Calculated properties

Compound & Space group & Theory & Density of states within about 0.4 eV of the Fermi level [states/eV per atom] \\
\hline
Sc2LiAl2 & P4/mbm & WC & 0.783 \\